Simulation summary

HSE06 run on BiKO2 (C2/c) finished: theoretical smallest direct band-gap energy Eg,dir = 2.62 eV
HSE06 run on PdK2P2 (Cmcm) finished: theoretical smallest direct band-gap energy Eg,dir = 1.89 eV
HSE06 run on BiHgO2I (P4mm) finished: theoretical smallest direct band-gap energy Eg,dir = 2.96 eV
r2SCAN run on NbGa3Ra3Si2O14 (P1) finished: theoretical smallest direct band-gap energy Eg,dir = 3.48 eV
HSE06+D3 run on GaCdAgTe3 (Cm) finished: theoretical smallest direct band-gap energy Eg,dir = 0.84 eV, ρ = 6.07 g cm⁻³, energy above the convex hull of competing phases = 24 meV/atom
r2SCAN run on BiCd2O6As (Cmc21) finished: theoretical smallest direct band-gap energy Eg,dir = 2.86 eV
r²SCAN+D4 run on zinc phosphorus trisulfide (Zn2P2S6) (C2/m) finished: theoretical smallest direct band-gap energy Eg,dir = 2.85 eV
HSE06 run on KSnSb (R3m) finished: theoretical smallest direct band-gap energy Eg,dir = 0.84 eV
HSE06 run on wolframite-type indium niobate finished: theoretical smallest direct band-gap energy Eg,dir = 4.94 eV
HSE06 run on CeLi2I6 (P-31m) finished: theoretical smallest direct band-gap energy Eg,dir = 1.89 eV
HSE06 run on potassium tetraperoxoniobate (K3Nb(O2)4) (I-42m) finished: theoretical smallest direct band-gap energy Eg,dir = 4.79 eV
HSE06 run on Rb2ZnH4 (Pnma) finished: theoretical smallest direct band-gap energy Eg,dir = 5.23 eV